At the HISS level, a C vacancy near the interface of SiO2 on 4H-SiC(11-20) (0.8 Å into the 4H-SiC from interface 2, at a site bonded to 1 O + 3 Si) (remark: one site in one model; one charge is only metastable; the defect moves or rebonds away from this site; includes a wider rearrangement of the stack; the same calculation in HSE06 missed its lab check) shows a transition level above valence band of 4H-SiC (0/-1) of 4.32 eV.